Task: estimate the r2SCAN result for monoclinic ordered Zn₀.₃₇₅Cd₀.₆₂₅S in Cm (remark: doubtful: it includes the strain energy of another functional's geometry).
Answer: ΔH_mix relative to ZnS (P63mc) and CdS (P63mc) 17.29 meV per atom